Calculated properties

When Na4ZnPBr3 in P63/mmc is calculated with r2SCAN meta-GGA, the mass per unit volume is 3.32 g/cm³, the ΔE vs. competing phases is 10 meV/atom and the atomisation energy per atom is 2.84 eV atom⁻¹. When Sc2Rh6P in Fm-3m is calculated with r2SCAN, from the optical spectrum, the ħω_p (Drude) is 4.30 eV. We ran anisotropic Eliashberg theory in PBEsol on LaPtP in I41md and found that its superconducting critical temperature T_c (anisotropic Migdal–Eliashberg) is 1.3 K. We ran r2SCAN meta-GGA on SnWO4 in Cc and found that its mass per unit volume is 6.27 g/cm³ and its atomisation energy per atom is 5.76 eV atom⁻¹. When K2Nb2Si3O12 in P-6 is calculated with r2SCAN meta-GGA, the electronic dielectric constant is 2.80, the lowest optical phonon frequency is 48 1/cm, the top of the phonon spectrum at Γ with the LO–TO correction applied is 1136 1/cm and the negative-permittivity bandwidth in the 770–1250 cm⁻¹ range is 44 1/cm. We ran GW (G0W0 from r2SCAN) on LiOCN in R3m and found that its calculated E_gap is 8.36 eV. When Na2ZnSnSe4 in I-4 is calculated with the Wannier-Mott model (on r2SCAN's masses and permittivity), the Wannier-Mott exciton radius is 15.2 angstrom and the excitonic binding energy E_B from the Mott–Wannier model is 0.092 eV. We ran DD-r2SCANH with spin-orbit coupling on wurtsalt ZnZrN2 and found that its excess of the smallest direct bandgap over the fundamental bandgap at the DD-r2SCANH level is 0.70 eV. We ran r2SCAN+rVV10, from the optical spectrum on CsTh2Se6 in Immm and found that its ħω_p (Drude) is 3.94 eV. We ran a calculation of effective masses (r2SCAN on HSE06+D3's structure, without spin-orbit coupling) on Cu3Ga7S12 in P-4 and found that its effective hole mass m_h* along the direction of smallest mass is 0.83 m_0, its energy separation between the highest and second-highest valence bands at the VBM k-point is 0.01 eV, its minimum interband spacing to the next-higher band over near-edge electron states is 0.68 eV, its smallest separation ΔE_min to the next band for near-edge hole states is 0.01 eV, its energy separation between the CBM and the opposite-spin conduction band edge is 0.00 eV and its splitting between the spin-up and spin-down valence band maxima is 0.00 eV. We ran DFT (PBEsol) on Li2GeSi in P4/mmm and found that its Allen–Dynes logarithmic average frequency is 21.3 meV, its clean-limit London penetration depth is 27 nm, its superconducting coherence length in the clean limit is 293 nm, its spread of SC gap Δ(k) over the FS is 54 % and its electron–phonon coupling constant times mean square phonon energy is 384 meV². When half-Heusler TiRuSb in F-43m is calculated with r2SCAN meta-GGA, the magnetic moment per atom is 0.29 μB per atom. When RbBrF2 in R-3m is calculated with r2SCAN+rVV10, the average volume per atom is 26.1 Å3/atom. When FeAsS in P21/c is calculated with r2SCAN, from the elastic constants, the polycrystalline longitudinal sound velocity is 7.17 km s⁻¹, the polycrystalline shear wave velocity v_s is 4.53 km s⁻¹ and the Debye temperature θ_D calculated from elastic constants is 610 K. We ran r2SCAN+rVV10 on In7Ta4F24 in P-1 (NSP calculation) and found that its formation enthalpy is -2.83 eV atom⁻¹. We ran r2SCAN+rVV10 on NaTe3 in Cmcm and found that its magnetic moment per atom is 0.00 μB per atom. When Be(OH)F in C2 is calculated with r2SCAN meta-GGA, the mass per unit volume is 2.03 g/cm³. When K2PdF6 in P-3m1 is calculated with HSE06 hybrid DFT, the calculated minimum direct energy gap is 4.39 eV. We ran r2SCAN+rVV10 on Nd3ThN4 in Pm-3m (remark: 4f levels left out) and found that its calculated E_gap is 0.00 eV. When Zr2S in P63/mmc is calculated with r2SCAN meta-GGA, the magnetic moment per atom is 0.00 μB per atom. We ran DFT-LDA on elpasolite Cs2NaLaCl6 in Fm-3m and found that its TDDFT absorption depth at 30.4 nm is 107.9 nm, its TDDFT absorption depth at 58.4 nm is 13.2 nm, its reflectance at a wavelength of 30.4 nm from time-dependent density functional theory is 0.33 %, its reflectance at a wavelength of 58.4 nm from time-dependent density functional theory is 5.3 % and its attenuation length at λ = 30.4 nm normalized to its value at λ = 58.4 nm is 8.2. We ran r2SCAN meta-GGA on BaCaTe2S6 in R3 and found that its formation enthalpy is -0.97 eV atom⁻¹. We ran r2SCAN meta-GGA on KLiTa2O6 in P4mm and found that its calculated minimum direct energy gap is 2.76 eV and its calculated E_gap with SO coupling is 2.57 eV. When CaRh2PdB2 in Cmmm is calculated with r2SCAN meta-GGA, the magnetic moment per atom is 0.00 μB per atom. When K2TaSbO6 in R-3m is calculated with r2SCAN meta-GGA, the average volume per atom is 12.6 Å3/atom. When LiLaPd2 in Fm-3m is calculated with r2SCAN meta-GGA, the magnetic moment per atom is 0.00 μB per atom. We ran rev-vdW-DF2 on CuBi in Pmma and found that its formation enthalpy is 0.06 eV atom⁻¹. We ran r2SCAN+rVV10 on CsAlTe2 in I4/mcm and found that its average volume per atom is 36.5 Å3/atom. We ran HSE06 hybrid DFT on TiGe2O6 in Cmmm and found that its calculated E_gap is 3.02 eV. We ran r2SCAN+rVV10 on BaAlGeH in P-3m1 and found that its magnetic moment per atom is 0.00 μB per atom. We ran r2SCAN+rVV10 on LaOI in P4/nmm and found that its frequency of the lowest-lying optic mode at the zone centre is 64 1/cm and its top of the phonon spectrum at Γ with the LO–TO correction applied is 523 1/cm. We ran r2SCAN, intrinsic part, bands filled at 300 K on YPb3 in Pm-3m and found that its spin Hall conductivity (r2SCAN) is 115 ħ/e S/cm and its r2SCAN spin Hall conductivity with spin polarization parallel to the spin current is 0 ħ/e S/cm.